DFT results

## bare tetragonal SrTiO3(001), TiO2-ended, ordered monolayer of the sulfonic acid C18H38O3S (R-SO3H → RSO3* + H*, R = octadecyl, H* on a surface anion), 4.95 molecules/nm², 3 per cell
BEEF-vdW on rev-vdW-DF2 geometries results
remark: this kind of calculation missed its lab check; such changes were mostly too negative
ΔWF upon coating (vacuum-level offset, band bending not included): -0.31 eV

## clean W(110) single-crystal surface, ordered monolayer of the phosphonic acid C6H2F5O3P (R-PO(OH)2 → RPO3H* + ½ H2, R = pentafluorophenyl), 4.04 molecules/nm², 2 per cell
optB88-vdW on rev-vdW-DF2 geometries results
remark: this kind of calculation missed its lab check; such changes were mostly too negative; noisy by about 0.05 eV
ΔΦ: -1.07 eV

## bare AlN(10-10) surface, ordered monolayer of the amine C18H39N (R-NH2 → RNH2*, R = octadecyl), 2.59 molecules/nm², 2 per cell
optB88-vdW on rev-vdW-DF2 geometries results
remark: this kind of calculation missed its lab check; such changes were mostly too negative; protons moved, so the layer isn't quite the equation's product
ΔWF upon coating (vacuum-level offset, band bending not included): -0.91 eV

## bare wurtzite ZnO(10-10), ordered monolayer of the amine C4H11N (R-NH2 → RNH2*, R = butyl), 2.98 molecules per nm², 1 per cell
rev-vdW-DF2 results
remark: this kind of calculation missed its lab check; such changes were mostly too negative
ΔWF upon coating (vacuum-level offset, band bending not included): -2.05 eV

## clean Ta(110) single-crystal surface, ordered monolayer of the carboxylic acid C7HF5O2 (R-COOH → RCOO* + ½ H2, R = pentafluorophenyl), 3.26 molecules/nm², 2 per cell
r2SCAN+rVV10 on rev-vdW-DF2 geometries results
remark: this kind of calculation missed its lab check; such changes were mostly too negative; a carboxylate has bent over, and binds through its carbon too
ΔΦ: -0.16 eV

## clean Ag(111) single-crystal surface, ordered monolayer of the carboxylic acid C7HF5O2 (R-COOH → RCOO* + ½ H2, R = pentafluorophenyl), 3.47 molecules/nm², 2 per cell
r2SCAN+rVV10 on rev-vdW-DF2 geometries results
remark: this kind of calculation missed its lab check; such changes were mostly too negative
ΔΦ: 1.12 eV

## bare Al(111), ordered monolayer of the phosphonic acid C10H6F17O3P (R-PO(OH)2 → RPO3H* + ½ H2, R = 1H,1H,2H,2H-perfluorodecyl), 3.63 molecules per nm², 1 per cell
BEEF-vdW on rev-vdW-DF2 geometries results
remark: this kind of calculation missed its lab check; such changes were mostly too negative; a thicker slab binds a little more weakly
ΔΦ: 0.59 eV

## clean (-111) surface of monoclinic ZrO₂, ordered monolayer of the phosphonic acid C12H24F3O3P (R-PO(OH)2 → RPO3H* + H*, R = 12,12,12-trifluorododecyl, H* on a surface anion), 4.51 molecules/nm², 2 per cell
rev-vdW-DF2 results
remark: this kind of calculation missed its lab check; such changes were mostly too negative; a proton has passed between the heads, so the equation gives their average form
ΔWF upon coating (vacuum-level offset, band bending not included): 0.78 eV